Simulation summary

Calculations on the gas-phase reaction Al(C2H5)2Br → Al(C2H5)2 + Br with a collision-limit estimate on PBE0-D3(BJ) with Lindemann falloff (remark: not checked against measurements) yield a log10 of the upper limit to the rate constant in s⁻¹ at 300 °C in 100 Pa of N2 of -22.4. With r2SCAN meta-GGA, we obtain for the Σ99 (557)[1-10] symmetric tilt grain boundary in diamond-cubic Si (remark: a lower structure may exist; may depend on the cell's size) a largest interstitial site radius, taken to the nearest atomic centre rather than the atom's surface of 2.87 Å. Calculations on the gas-phase dissociative electron attachment e⁻ + GaMeBr → GaBr + CH3⁻ with r2SCAN-D4//ωB97X-D3(BJ) (remark: not checked against measurements) yield a thermodynamic threshold (T = 0 K) of 1.02 eV. Calculations on polar Pca2₁ ZrO2 with cation-site fractions of 3.12% Ca and 6.25% Ta (stress-free, one quasi-random Zr29Ta2CaO64 cell) with r2SCAN+rVV10 yield an average effective coordination number of Ta of 6.6, a d_mean(Ta), bond length of 2.047 Å, an average effective coordination number of Zr of 6.7, a d_mean(Zr), bond length of 2.145 Å, an average effective coordination number of Ca of 6.8 and a d_mean(Ca), bond length of 2.302 Å.